a Si dangling bond (backed by two Si and one O) with B in place of the Si near the interface of SiO2 on Si(001), 1.3 Å into the Si from interface 1 | HSE06 (remark: one site in one model; shallow levels aren't counted) | most stable charge state over the full Si bandgap: 0.00 e